Computed values

- La2O2Br in I4/mmm: r²SCAN+rVV10 mass that the first step takes up as Al 1.7 %
- NiZnAl2 in Pnma: DFT-r2SCAN mass that the first step takes up as Al 15.2 %